First-principles data

At the r²SCAN+U level, Cr1 Ni5 O24 P6 [R3] shows an average Bader charge of Ni of 1.51 e, an average Bader charge of Cr of 2.21 e, an average Bader charge of P of 3.89 e and an average Bader charge of O of -1.38 e.